{"formula": "bare MgO(100)", "case": "surface Mg atom (bonded to 5 O, and to O of the adsorbate; level with the adsorbate-free surface's top heavy atom) beside intact adsorbed H2O, coverage 0.71 per nm²", "xc": "r2SCAN ΔSCF on r2SCAN+rVV10 geometries", "Mg 2p3/2 binding energy shift relative to the substrate peak [eV]": 0.60, "Mg 2p3/2 XPS shift due to initial-state effects, measured from the substrate's own peak [eV]": 0.33, "Mg 2p3/2 XPS shift due to final-state effects, measured from the substrate's own peak [eV]": 0.27}